Calculated properties

1. Zn at the Σ13 (31-40)[0001] symmetric tilt grain boundary in hcp Ru, one solute atom per 0.83 nm²: RPBE (remark: the same calculation in r2SCAN missed its lab check) lowest segregation energy, referenced to a substitutional site in bulk Ru (negative values favour segregation) -0.69 eV